A sheet of NbReS4 (+0.8% biaxial strain in its plane) was studied in DFT-PBE, where its calculated VBM–CBM gap equals 1.07 eV.